First-principles data

S3Se2SnZn4 in Imm2, #44 by PET-OMat-S (machine-learned potential) -> formation enthalpy -0.61 eV per atom